Calculations on the (11-20) surface of MgCdZn3Te5 (space group R3m) (4.4 Å film) with hybrid DFT (HSE06) yield a calculated smallest direct gap of 3.178 eV.

Calculations on nickel diantimonide (space group Pa-3, #205) with PBEsol+DMFT yield a largest lasting moment of a d shell in the paramagnet of 0.054 μB and a largest instantaneous moment of a d shell of 0.990 μB.